crystal; case; method; remark; total energy with respect to the polar structure [meV per 8-atom cell]
monolayer NbOBr2 in the NbOI2 structure; non-polar counterpart constrained to the polar unit cell, with +2% strain applied biaxially; HSE06 on r²SCAN+rVV10 geometries; not checked against measurements; 225.94
monolayer NbOCl2 in the NbOI2 structure; at +2% strain along the halogen-bridged axis with the other axis held, in a form with the cell's two metals shifted opposite ways, on the polar form's lattice; LDA; not checked against measurements; 1.78